Simulation summary

Within r²SCAN, AuBC<sub>4</sub>N<sub>4</sub> (No. 215) (remark: doubtful) is found to have an effective mass of electrons of 2.40 m_e.
YAuInAl<sub>4</sub> (No. 123) was studied in GGA-PBEsol, where its elastic tensor component C<sub>33</sub> equals 142.3 GPa, its elastic tensor component C<sub>44</sub> equals 18.71 GPa, its VRH Poisson's ratio equals 0.322, its polycrystalline P-wave velocity equals 4.553 km/s, its shear sound speed (polycrystalline) equals 2.331 km/s and its Debye temperature from elastic constants equals 288.5 K.
In<sub>5</sub>GaSb<sub>6</sub> (No. 115) was studied in B3PW91 (remark: doubtful: the run may have ended in a false, metastable or unconverged electronic or spin state), where its theoretical minimum direct band gap equals 0.243 eV.
MgSc<sub>2</sub>HfO<sub>6</sub> (No. 146) was studied in r²SCAN, where its volume per atom equals 12 Å^3/atom.
zinc blende magnesium telluride was studied in PET-OMat-S (machine-learned potential) (remark: without LO-TO splitting), where its highest phonon wavenumber at q = 0 (without LO–TO splitting) equals 224 cm^-1. As measured, MgTe (phase not stated) has a zone-centre TO phonon of 235 cm⁻¹ (300 K, Raman spectroscopy).
Ta2Pt3 (I4/mmm) was studied in PET-OMat-S (machine-learned potential), where its volume per atom equals 16 Å^3/atom.
Sc<sub>3</sub>Pt<sub>2</sub>Zn (No. 123) was studied in HSE, where its theoretical band gap equals 0.0 eV.
Ge<sub>2</sub>SiC (No. 115) was studied in MACE-MPA-0 (machine-learned potential) (remark: doubtful: it relaxed to a cell whose proportions differ from the given one's by over 8%), where its volume per atom equals 16 Å^3/atom.
YAl<sub>3</sub>O<sub>6</sub> (No. 146) was studied in HISS, where its volume per atom equals 9 Å^3/atom.
Ta<sub>2</sub>W (No. 139) was studied in r²SCAN (remark: without LO-TO splitting), where its highest phonon wavenumber at q = 0 (without LO–TO splitting) equals 175 cm^-1.
Within DFT-LDA, ScTaP<sub>2</sub> (No. 166) is found to have a heat of formation of -1.1 eV atom⁻¹.
Within r²SCAN+D3(BJ)-ATM, ordered Sr<sub>0.75</sub>Ca<sub>0.25</sub>S (No. 65) is found to have a static ε<sub>r</sub> of 11.